First-principles data

monoclinic zirconium dioxide (P21/c, No. 14), Si dopant on a Zr site neighboring a Nb dopant on a Zr site, charge -1, spin 1, about C1 symmetry, nucleus: Zr with 7 O at 2.07 to 2.26 Å, 3.45 Å from the atom with the most spin by DD-PBE0 on HSE06 geometries → net spin within the atom's Voronoi cell 0.007 electrons
the gas-phase protolysis Mo(CH3O)Cl3 + CH3OH → Mo(CH3O)2Cl2 + HCl by transition-state theory with Eckart tunneling on ωB97M-V//ωB97X-D3(BJ) (remark: this method missed its lab check on rates; overstated, as the saddle lies below the reactants) → log10 k_HPL at 100 °C (k in cm³/molecule/s) -13.2, log10 k_HPL at 200 °C (k in cm³/molecule/s) -13.5, log10 k_HPL at 300 °C (k in cm³/molecule/s) -13.7, log10 k_HPL at 400 °C (k in cm³/molecule/s) -13.8
reaction Cu(P(CH3)3)Cp(g) + 2 AlH3(N(CH3)3)(g) → CuAl(s) + AlCp(g) + 2 N(CH3)3(g) + P(CH3)3(g) + 3 H2(g) by ωB97M-V with measured sublimation enthalpies and rev-vdW-DF2's formation energy of the solid (remark: this method missed its lab check) → enthalpy change of the reaction at 298 K 0.22 eV
hydroxylated (101) face of α-cristobalite (SiO2) bearing 4.9 Q³ silanols per nm², etch step (*O)2SiF2 + HCl(g) + NH3(g) → (*O)SiClF2 + *OH + NH3(g) (HCl breaking the Si-O back bond, with NH3 as the proton's relay; once the site has reacted with 1 HF), 1.63 nm² surface cell by RPBE//r²SCAN+rVV10 (remark: not checked against measurements) → ΣE(isolated products) − ΣE(isolated reactants) 0.64 eV, ΔE_rxn (separated reactants → separated products, best site found) 0.25 eV, energy change on forming the adsorbed products from the separated reactants 0.30 eV
3C-silicon carbide, Mg dopant on a C site, uncharged defect, magnesium relaxed away from the ideal site, effectively an interstitial with an adjacent vacancy by r²SCAN + T-matrix (remark: not checked against measurements) → minimum resonant phonon-scattering frequency, sharp or broad, from the phase shifts δ(ω) 5.5 THz
HfO2 in the tetragonal P42/nmc phase with 6.25% aluminum and 6.25% niobium substitution on the cation sublattice, epitaxial constraint: polar phase (001), biaxial strain +2%, orientation of lowest energy for this phase, 1 SQS, Hf28Al2Nb2O64 by DFT (LDA) (remark: the same calculation in r2SCAN+rVV10 missed its lab check; the tetragonal cell is distorted, and is tetragonal only on average) → E_rel (reference: monoclinic film) 97.3 meV per formula unit
interstitial H in amorphous In-Al oxide (In:Al = 2:1), charge +1, as a hydroxyl whose O is bonded to Al at 1.99 Å, In at 2.22 Å, In at 2.35 Å, with the next O 1.52 Å from H by DFT (r2SCAN) (remark: a learned potential made the glass; this method's wavenumbers just missed their lab check) → harmonic O–H bond-stretching wavenumber 2703 cm^-1, r(O–H) 1.015 Å, net atomic charge of H from Bader analysis 0.61 e
gas-phase electron-impact dissociative ionization VCl3(NiPr2) + e⁻ → Cl⁺ + VCl2(NiPr2) + 2e⁻ by r²SCAN-D4//ωB97X-D3(BJ) (remark: not checked against measurements) → thermochemical threshold at 0 K 16.72 eV